{"compound": "Ag₄CuAl₅", "space_group": "P6̄m2, #187", "method": "GGA-PBEsol", "lattice constant a [Å]": 2.898, "lattice constant c [Å]": 21.51, "density [g/cm³]": 6.688, "mean distance to the nearest neighbour [Å]": 2.703, "shortest distance from Ag to its first shell of neighbours [Å]": 2.766, "longest distance from Ag to its first shell of neighbours [Å]": 2.898}
{"compound": "BaSrScNbO6", "space_group": "P4/nmm", "method": "GGA-PBE", "lattice constant a [Å]": 5.816, "lattice constant c [Å]": 8.299, "density [g/cm³]": 5.428, "mean distance to the nearest neighbour [Å]": 2.169, "shortest distance from Ba to its first shell of neighbours [Å]": 2.844, "longest distance from Ba to its first shell of neighbours [Å]": 3.001}
{"compound": "Pb2SSe", "space_group": "C2/m", "method": "r²SCAN", "lattice constant a [Å]": 14.26, "lattice constant b [Å]": 4.296, "lattice constant c [Å]": 7.439, "density [g/cm³]": 7.778, "mean distance to the nearest neighbour [Å]": 3.018, "β of the conventional cell [°]": 99.99}
{"compound": "In₂GaAs₂Sb", "space_group": "P3̄m1, #164", "method": "GGA-PBE", "lattice constant a [Å]": 3.997, "lattice constant c [Å]": 10.42, "density [g/cm³]": 6.575, "mean distance to the nearest neighbour [Å]": 2.833, "shortest distance from Ga to its first shell of neighbours [Å]": 2.743, "longest distance from Ga to its first shell of neighbours [Å]": 2.743}
{"compound": "Pr3Ni6Ga2", "space_group": "Im-3m", "method": "GGA-PBE", "lattice constant a [Å]": 9.086, "experiment": "a = 9.046 Å (Ce3Ni6Si2 type)"}
{"compound": "Li₂Mg₄CoAu", "space_group": "R3̄m, #166", "system": "uniaxial strain ∥ [0001]: -1.2%", "method": "GGA-PBEsol", "lattice constant a [Å]": 4.525, "lattice constant c [Å]": 21.95, "density [g/cm³]": 4.697, "mean distance to the nearest neighbour [Å]": 2.676, "shortest distance from Li to its first shell of neighbours [Å]": 2.679, "longest distance from Li to its first shell of neighbours [Å]": 3.208}
{"compound": "ZnGeH6", "space_group": "Imma", "method": "GGA-PBE", "lattice constant a [Å]": 6.458, "lattice constant b [Å]": 6.736, "lattice constant c [Å]": 9.423, "density [g/cm³]": 2.334, "mean distance to the nearest neighbour [Å]": 1.690}
{"compound": "Ca₂Ni₆P₅", "space_group": "I4/mmm, #139", "system": "uniaxial strain ∥ [001]: +1.5%", "method": "GGA-PBEsol", "lattice constant a [Å]": 3.809, "lattice constant c [Å]": 23.95, "density [g/cm³]": 5.613, "mean distance to the nearest neighbour [Å]": 2.355, "shortest distance from Ca to its first shell of neighbours [Å]": 2.925, "longest distance from Ca to its first shell of neighbours [Å]": 3.037}
{"compound": "Sr₃ZrTi₂O₉", "space_group": "P3̄m1, #164", "system": "uniaxial strain ∥ [0001]: +3%", "method": "DFT-LDA", "lattice constant a [Å]": 5.521, "lattice constant c [Å]": 7.046, "density [g/cm³]": 5.301, "mean distance to the nearest neighbour [Å]": 2.102, "shortest distance from Sr to its first shell of neighbours [Å]": 2.724, "longest distance from Sr to its first shell of neighbours [Å]": 2.998}
{"compound": "WMoTe4", "space_group": "C2/m", "system": "+0.75% uniaxial strain along [010]", "method": "rev-vdW-DF2", "lattice constant a [Å]": 28.77, "lattice constant b [Å]": 3.562, "lattice constant c [Å]": 6.116, "density [g/cm³]": 8.568, "mean distance to the nearest neighbour [Å]": 2.732, "shortest distance from W to its first shell of neighbours [Å]": 2.732}
{"compound": "Ta2Nb3N5", "space_group": "C2/m", "method": "r²SCAN", "lattice constant a [Å]": 10.43, "lattice constant b [Å]": 3.064, "lattice constant c [Å]": 7.670, "density [g/cm³]": 10.96, "mean distance to the nearest neighbour [Å]": 2.156, "β of the conventional cell [°]": 118.5}
{"compound": "CdSnSe2", "space_group": "P-6m2", "system": "at 6 GPa", "method": "r2SCAN+rVV10", "lattice constant a [Å]": 3.841, "lattice constant c [Å]": 16.96, "density [g/cm³]": 5.963, "mean distance to the nearest neighbour [Å]": 2.594, "shortest distance from Se to its first shell of neighbours [Å]": 2.524, "longest distance from Se to its first shell of neighbours [Å]": 2.726}